Simulation summary

HSE06 gives tetragonal BaNa2Se4Ti (space group I-42m, tetragonal) a theoretical band gap of 2.53 eV.
r2SCAN gives monoclinic Al3CuTi6 (space group P2_1/m, monoclinic) a largest spin moment within a sphere of 0.74 μB.
r2SCAN+rVV10 shifted to the HSE06 gap predicts that monoclinic F4H6N2Si (space group P2_1/c, monoclinic) has a refractive index at long wavelengths of 1.42, an electronic permittivity of 2.01, a refractive index at 589 nm of 1.42, a birefringence at long wavelengths of 0.020, a birefringence at 589 nm of 0.020 and a Abbe number of 110.
r2SCAN+rVV10 gives rhombohedral I6K2NaSc (space group R3, rhombohedral) a theoretical band gap of 2.75 eV.
r2SCAN+rVV10 predicts that tetragonal protactinium diantimonide (PaSb2) (space group P4/nmm, tetragonal) has a states at the Fermi level of 0.78 per eV per atom.
r2SCAN predicts that orthorhombic CuGd2NaS4 (space group Cmcm, orthorhombic) has a largest spin moment within a sphere of 6.96 μB and a best other order less best altermagnet of -2.9 meV per magnetic atom.
r2SCAN gives tetragonal HfNb4Sb4 (space group I4/m, tetragonal) an absorption of a small sphere in water (400 to 700 nm) of 14 μm²/μm³ and an absorption of a small sphere in water (700 to 1350 nm) of 5.2 μm²/μm³.
r2SCAN+U predicts that monoclinic BMnO3 (space group P2_1/m, monoclinic) has a formation energy of -2.29 eV/atom.
r2SCAN predicts that monoclinic Ca2MnN2 (space group C2/m, monoclinic) has an electron density of states mass of 3.6 m_e, an effective density of conduction states at 300 K of 1.7e+20 per cm³, a distance to the next conduction band of its spin of 0.00 eV, a hole mass of 0.80 m_e, a hole density of states mass of 5.7 m_e and an effective density of valence states at 300 K of 3.4e+20 per cm³.
r2SCAN+U+rVV10 gives monoclinic Cl6K2MnTl2 (space group C2/m, monoclinic) a nearest neighbours (Mn–Cl) of 2.56 Å, a nearest neighbours (K–Cl) of 3.06 Å and a nearest neighbours (Tl–Cl) of 3.09 Å.
r2SCAN gives hexagonal ordered Mg2RhGa0.5Al0.5 (space group P-6m2, hexagonal) a field gradient Vzz (Ga) of 13.7 ×10²¹ V/m², a field gradient's asymmetry (Ga) of 0.00, a quadrupole coupling size (Ga) of 56.7 MHz, a highest NQR line (Ga) of 28.3 MHz, a field gradient Vzz (Al) of 4.61 ×10²¹ V/m² and a field gradient's asymmetry (Al) of 0.00.
r2SCAN shifted to the HSE06 gap predicts that monoclinic F8K2Ru (space group C2/m, monoclinic) has a refractive index at 589 nm (along b) of 1.51, a refractive index at 589 nm (at 21° from a) of 1.54 and a refractive index at 589 nm (at 45° from c) of 1.66.